Calculated properties

Within r²SCAN, Y2MgSe4 (I-4, No. 82) (fixed MgIn2Se4 cell) is found to have a second-order elastic constant C11 of 43.82 GPa, a second-order elastic constant C12 of 42.55 GPa, a second-order elastic constant C13 of 40.86 GPa, a second-order elastic constant C33 of 38.89 GPa and a second-order elastic constant C44 of 11.64 GPa.
Al2In2NAs3 (Amm2, No. 38) was studied in GGA-PBEsol, where its atomic volume equals 21.6 Å3/atom.
TiSn2Se3Te3 (Cm, No. 8) was studied in vdW-DF3-opt2, where its N(E) within ~0.2 eV of EF equals 0.357 states/eV per atom.
PbLu3C (Pm-3m, No. 221) (fixed Lu3SnC cell) was studied in r²SCAN, where its bulk modulus B equals 100 GPa.
Nb3ZrSi2 (Fmm2, No. 42) (-1% equibiaxial strain in (010)) was studied in r²SCAN, where its lattice constant a equals 5.103 Å, its unit-cell parameter b equals 9.029 Å, its lattice parameter c equals 8.705 Å, its volumetric mass density equals 7.057 g/cm^3, its avg. NN distance rNN equals 2.631 Å and its shortest Nb nearest-neighbour distance equals 2.639 Å.
Within HSE, PtCo2Fe5 (R3m, No. 160) is found to have an atomic volume of 12.7 Å3/atom.
KNa2YCl6 (R3) (-1.5% biaxial strain in the (0001) plane) was studied in HSE06+BSE, where its Eb (lowest direct exciton) equals 2.114 eV, its E_opt (first bright exciton) equals 5.014 eV and its RI at 589 nm (incl. excitons) equals 1.754.
Within GGA-PBEsol, Pd2Cu2Ag3 (Cm) (+1% biaxial strain in the (010) plane) is found to have a N(E) within ~0.2 eV of EF of 0.298 states/eV per atom, a total energy per atom referenced to zero strain of 0.771 meV per atom and an average of the two in-plane principal stresses (tension taken as positive) of 0.740 GPa.